Calculated properties

Calculations on an undercoordinated Si atom (two bonds to O, one to Si, one dangling) near the boundary between SiO2 and the (110) surface of Si0.75Ge0.25 strained to a Si substrate (1.4 Å into the amorphous SiO2 from interface 1, total charge 0, reaction: Si-H + HCl → Si-Cl + H2) with r²SCAN+rVV10 (remark: one path at one site in one model; not checked against measurements) yield a forward reaction barrier of 1.27 eV.
Calculations on TS2 of HO2⁻-mediated oxidation of the Si-Ge bond in the SiH2(GeH3)-GeH3 cluster (SiGe model) in aqueous solution (no further explicit waters, etchant at 1 mol/L, multistep oxidation; at this point: Ge-O forms, Si-Ge breaks and O-O breaks) with ωB97M-V/SMD//B3LYP-D4 yield a WBI of the Si–Ge bond to the leaving group of 0.57, an intrinsic atomic orbital (IAO) charge on the Si center of 0.68 e and a charge of the departing Ge atom in the intrinsic atomic orbital basis of 0.06 e.
With DFT-r2SCAN, we obtain for V on Ni's site in amorphous Ni60Nb40 (mean over sites) (remark: a learned potential made the glass) an electrons lost by V according to Bader charge analysis of 0.46 e, a V_Bader(V) of 11.8 Å3, a μ(V) of 0.6 μ_B and a minimum interatomic distance to V of 2.36 Å.
Calculations on the reaction Si-Si + HBr → Si-Br + H-Si of one molecule with one Si-Si bond in amorphous H12Si108 (a-Si:H, 10 at.% H) (representative site, Si–Si bond 2.29 Å, attacked Si bound to 1 H and 3 Si, leaving Si bound to 4 Si at 103°, 113° and 123° to the bond) with PBE0-D3(BJ) on r²SCAN+rVV10 geometries (remark: not checked against measurements; a learned potential made the glass; some cells of the glass have a lower form) yield a ΔE(free molecule + empty glass → pre-reaction complex) of 0.77 eV.
Calculations on an additional He atom in a-TiN (in one cell, at the highest saddle of the easiest endless path, with nearby atoms N 1.96, N 2.01, N 2.13, Ti 2.14, Ti 2.16, Ti 2.17 Å away) with DFT-r2SCAN (remark: a learned potential made the glass) yield an atoms-in-molecules (AIM) net charge on the He atom of -0.09 e, an approximate partial volume of He of 7.4 Å3 and a maximum host-atom displacement (N atom) of 0.47 Å.
Calculations on N_B-H_i in h-boron nitride in P6_3/mmc, #194 (at the measured lattice, charge -2, spin 1/2, about C1 symmetry, nucleus: B with 4 N at 1.48 to 1.51 Å, 1.5 Å from the atom with the most spin) with DFT-HSE06 (remark: in a test radical the isotropic part was over 25% off the all-electron value) yield an a_iso(¹¹B) of -12.8 MHz and a ¹¹B anisotropic hyperfine constant b (A∥ = a + 2b) of 2.28 MHz.
With rev-vdW-DF2, we obtain for H2_ad on the RhAl(110) facet terminated by both Al and Rh and already bearing H adatoms at an areal density of 13.8 nm⁻² (cell cross-section 1.01 nm^2) (remark: a rough estimate, and no saddle) a penetration barrier through the adlayer, relative to the gas-phase molecule of 0.20 eV.
Calculations on the reaction ScCp2Cl* → ScCpCl* + (Cp)* on Al/Sc-terminated Al3Sc(111) precovered with 10.3 H per nm² (cell cross-section 2.03 nm^2) with rev-vdW-DF2 (remark: this method missed its lab check on clean surfaces' barriers; DFT didn't follow the whole path) yield a transition-state energy relative to the adsorbed reactant of 1.02 eV.
Calculations on N on O's site near the interface of amorphous Al2O3 on amorphous InGaZnO4 (1.4 Å into the amorphous Al2O3 from interface 2, at a site bonded to 3 Al) with HISS (remark: one site in one model; one charge is only metastable; includes a wider rearrangement of the stack; not converged with the cell's size; an unsure charge correction; the same calculation in HSE06 missed its lab check) yield a thermodynamic transition level ε(+4/+3) relative to the valence band maximum of amorphous InGaZnO4 of 3.69 eV.
Calculations on the step in which adsorbed MoCl4 and adsorbed SiH3 react to give adsorbed MoCl3 and adsorbed SiH3Cl on Si-terminated Mo5Si3(110) with rev-vdW-DF2 (remark: this method puts whole depositions too far uphill; a bond is so stretched that an adsorbate may be little more than its pieces) yield a reaction energy E_rxn, non-interacting separate adsorbates of -0.49 eV.
With DFT-PBEsol, we obtain for diffusion of the pair of substitutional Sb and a vacancy on Si sites along the Σ11 (113)[1-10] symmetric tilt grain boundary in fluorite NiSi2 (remark: not checked against measurements; may depend on the cell's width) a defect segregation energy, E_seg, from the NiSi2 bulk to the boundary (negative for attraction) of -1.61 eV.
Calculations on an In atom (bonded to 5 O at 2.06 to 2.37 Å) in a-InZnO (In:Zn = 1:5) (no defects, quench #4) with LAK on r²SCAN geometries (remark: such values missed their lab check, which had only other elements; a learned potential made the glass) yield a ¹¹⁵In quadrupolar coupling constant C_Q of -255 MHz.
With HISS, we obtain for Cl on Se's site in 2H-WSe2 in P63/mmc (net spin 0 μB at charge +1 and 1 μB at charge 0) (remark: such values missed their lab check) an energy released on relaxing charge state +1 from the equilibrium geometry of charge state 0 to its own of 0.48 eV, a Huang–Rhys factor on the q = +1 potential energy surface, starting from the q = 0 structure of 18, a ħω_eff, charge state q = +1, along the +1/0 configuration coordinate of 27 meV, an energy released on relaxing charge state 0 from the equilibrium geometry of charge state +1 to its own of 0.17 eV, a Huang–Rhys factor on the q = 0 potential energy surface, starting from the q = +1 structure of 11 and a ħω_eff, charge state q = 0, along the +1/0 configuration coordinate of 15 meV.
Calculations on Si_Hf-Si_Hf in hafnon (hafnium silicate) (defect charge +3, C1 point symmetry) with HSE06 at r²SCAN's lattice (remark: further local modes may be missing) yield a mean Si–O bond length over 2 bonds for the other of the two Si atoms in the defect of 1.597 Å and a mean separation of one of the defect's two silicon atoms from 3 neighbouring oxygen atoms of 1.611 Å.
With binary-encounter-Bethe (BEB) theory on G0W0 levels//ωB97X-D3(BJ), we obtain for gaseous BH(OH2) (name: aquahydridoboron) (remark: not checked against measurements; a structure keeps a stray imaginary mode) a total electron ionization cross section at 8 eV of 0.315 Å², a total electron ionization cross section at 10 eV of 1.03 Å², a total electron ionization cross section at 12 eV of 1.64 Å², a total electron ionization cross section at 15 eV of 2.38 Å², a total electron ionization cross section at 20 eV of 3.50 Å² and a total electron ionization cross section at 30 eV of 4.98 Å².
Calculations on the F-transfer step from adsorbed CH3F to the Pt(111) surface, CH3F* → CH3* + F* with harmonic transition-state theory on RPBE//rev-vdW-DF2 (remark: the reactant is unbound in this method, so this means little) yield a log10 of the forward rate constant in s⁻¹ at 200 °C of -9.0, a log10 of the forward rate constant in s⁻¹ at 300 °C of -5.3 and a log10 of the forward rate constant in s⁻¹ at 400 °C of -2.7.
Calculations on C_N-Hf_Al in w-aluminum nitride (charge +1, spin 1/2, about C3v symmetry, nucleus: Al with 3 N at 1.87 to 1.89 Å and 1 C at 1.97 Å, 1.97 Å from the atom with the most spin, mean of 3 alike) with DFT-HSE06 yield a ²⁷Al quadrupolar coupling constant of 2.89 MHz, an asymmetry parameter of the electric-field-gradient (EFG) tensor of 0.41, a Voronoi spin population of the atom of 0.005 electrons, a local s-channel spin population (PAW-sphere projection) of -0.003 electrons, a net p-electron spin within the atom's projector augmented-wave sphere of -0.002 electrons and a d-orbital spin population in the atom's PAW sphere of 0.005 electrons.
With PBEsol (partly with r²SCAN force constants) + T-matrix, we obtain for the point defect P_Si in beta-silicon nitride in P6_3/m, #176 (q = -1, P displaced from the lattice site on relaxation, similar to a vacancy–interstitial complex) (remark: not checked against measurements; the defect's scattering is probably a little low; a charged defect's resonance can depend on the cell's size; this method makes the pure crystal's conductivity far too high) a ν_res, lowest resonant scattering frequency of phonons, sharp or broad, from phase shifts of 5.1 THz.
Calculations on the gas-phase ligand exchange MoBr4 + BCl3 → MoBr3Cl + BBrCl2 with r²SCAN-D4 on a saddle from the learned potential OrbMol-v2 (remark: not checked against measurements; DFT didn't confirm this saddle) yield a transition-state electronic energy relative to the separated reactants, triplet path, step 1 of 2 of 9.6 kJ mol⁻¹.
With r²SCAN molecular dynamics, we obtain for one impact of a neutral 15 eV Ar atom on amorphous InGaZnO4 (bare surface) (normal incidence, aimed 0.1 Å from the highest In atom, on a line passing 1.69 Å from O at the top and 0.10 Å from In 1.2 Å below the top, slab at 0 K) (remark: not checked against measurements; one trajectory, not a mean; a learned potential made the glass) a number of bonds of the slab remaining broken among retained atoms, after relaxation of 1 and a bond formation count in the slab between the remaining atoms, after relaxing of 7.
With DFT-r2SCAN, we obtain for indium diffusion via vacancies in ditantalum nitride in P-31m, #162 (occupying the Ta lattice site, associated with a missing Ta atom) a q_Bader(In) at the transition state of 0.43 e, a local magnetic moment on In in the transition state of 0 μ_B, a relaxation volume at the saddle point of 3.4 Å3, a d_min(In-N) at the TS of 2.30 Å and a d_min(In-Ta) at the TS of 2.88 Å.
With DFT-r2SCAN, we obtain for the point defect Sn_C in silicon carbodiimide nitride in Aea2, #41 (remark: this charge state isn't settled) a d_min(Sn–N), q = -4 of 1.99 Å and a Sn dopant offset from the lattice site at q = -4 of 1.47 Å.
Calculations on a Ga atom (bonded to 4 O; 3.85 Å from the defect) at an O vacancy (charge +2; the missing O was bonded to 2 In, 1 Ga and 1 Zn; nearest metals Zn at 2.0 Å, Ga at 2.5 Å, In at 2.6 Å, In at 2.7 Å and Ga at 2.8 Å) in non-crystalline In–Ga–Zn oxide with [In]:[Ga]:[Zn] = 2:1:2 with LAK on r²SCAN geometries (remark: such values missed their lab check; a learned potential made the glass) yield a ⁷¹Ga quadrupolar coupling constant C_Q of 18.9 MHz.
With DFT-r2SCAN, we obtain for a Zn atom (bonded to 4 O; 3.91 Å from the defect) at an O vacancy (charge +2; the missing O was bonded to 1 In and 3 Zn; nearest metals Zn at 2.5 Å, In at 2.8 Å, Zn at 2.9 Å, Zn at 3.0 Å and Zn at 3.1 Å) in a-InZnO (In:Zn = 1:2) (remark: such values missed their lab check; a learned potential made the glass) a ⁶⁷Zn quadrupolar coupling constant C_Q of 25.9 MHz and an EFG tensor asymmetry of 0.89.
Calculations on a free-standing 3.14 nm thick (001) film of iridium monosilicide in Pnma, #62 (40-atomic-layer slab, both surfaces Si-terminated, unrelaxed spacing of 0.89 Å to the subsurface Ir layer, T = 300 K, transport along [010]) with RPBE on rescaled r²SCAN geometries (remark: not checked against measurements) yield a width-normalized ballistic conductance at ΔEF = -0.2 eV of 22.0 G₀/nm, a width-normalized ballistic conductance at ΔEF = -0.1 eV of 25.3 G₀/nm, a width-normalized ballistic conductance at ΔEF = +0.1 eV of 25.6 G₀/nm and a width-normalized ballistic conductance at ΔEF = +0.2 eV of 24.4 G₀/nm.
Calculations on a freestanding HfO2 membrane with (001) faces and 6 cation layers, derived from the polar oIII polymorph (Pca2_1) (polar axis along c, 1×2 cell of 52 Å² with 1 Mg on Hf sites in the middle layers, 1 O vacancy, and 2 each of OH⁻ added on the positive face and H⁺ on the negative face) with r²SCAN+rVV10 (remark: not checked against measurements; the doped film is only metastable; includes a lasting rearrangement of the host; includes a rearrangement of a face) yield a solution energy of magnesium for host + rock-salt MgO → Mg-doped host + monoclinic HfO2 of 0.543 eV per Mg.
With PBEsol on rescaled r²SCAN geometries, we obtain for cleavage through a sheet of Rh on Mo sites in the (100) plane of molybdenum in Im-3m, #229 (2.52 Rh atoms/nm² (1 per 4 primitive surface cells), charge-neutral supercell, cleaved between atomic layers 1.58 Å apart) (remark: the same calculation in r2SCAN missed its lab check; may be of another magnetic state) a change in relaxed cleavage energy per rhodium atom (energy of segregation from the crystal to the cleaved surface, negative means embrittlement) of -1.86 eV and a relative change in relaxed work of separation with respect to the pure crystal of -10.7 %.
With DFT-r2SCAN, we obtain for the nitrogen-vacancy–fluorine complex near the interface of Al2O3-capped Al0.25Ga0.75N(0001) (Ga-face Al0.25Ga0.75N(0001)/Al2O3, interface no. 1, 1.5 Å on the Al0.25Ga0.75N side) (remark: one site in one model; not checked against measurements) an Eb(F) at constant q = 0 (vs. free F atom, Eb > 0 means bound) of 5.53 eV.
With HSE06 (partly with r²SCAN force constants) + T-matrix, we obtain for the point defect O_P in zinc blende boron phosphide in F-43m, #216 (charge state +1) (remark: not checked against measurements) a ν_res, lowest resonant scattering frequency of phonons, sharp or broad, from phase shifts of 11 THz.
With DFT-r2SCAN, we obtain for Ga_Zn-N_O in wurtzite zinc oxide (charge 0, Cs symmetry, local vibrational mode: the highest of 4, mainly a stretch of Ga-N) a mode kinetic energy fraction on the defect N of 0.88, a kinetic energy fraction of the mode localized on a Ga neighbor at 1.85 Å from the defect N of 0.08 and an angle of the mode eigenvector to the crystallographic c axis at the defect's nitrogen atom of 73 deg.
With rev-vdW-DF2, we obtain for SiCl adsorbed on the Si-terminated Mo3Si(110) surface pre-covered by 14.8 F nm⁻² (cell cross-section 1.35 nm^2) (remark: this method missed its lab check on clean surfaces; the surface itself rearranges; the layer rearranges into a higher form than its reference, and a lower one may exist; the layer has a lower arrangement that the search missed; may include a further rebuilding of the surface; the clean surface was searched harder than the layer) a change in adsorption energy relative to the clean surface (positive = weaker binding) of 0.81 eV.
Calculations on the point defect Ni_Ga in corundum-type gallium(III) oxide (defects with charge -1 and 2 unpaired electrons, no phonon scattering by free carriers, mean over crystal directions) with r²SCAN + T-matrix and Boltzmann transport (remark: this method missed its lab check on dopants that give free carriers; the defect's scattering is probably a little low; leaves out scattering by the defect's spin or reorientation) yield a lattice thermal conductivity (LTC) with 1 × 10^17 defects/cm^3 at T = 300 K of 16.3 W/m·K, a lattice thermal conductivity κL (300 K, 1e18 defects/cm³) of 16.3 W/m·K, a lattice thermal conductivity κl (300 K, 1e19 defects/cm³) of 16.3 W/m·K, a kph (300 K, defect conc. 1e20 cm⁻³) of 16.1 W/m·K and a κph (T = 300 K, n_def = 1 × 10²¹ cm⁻³) of 14.3 W/m·K.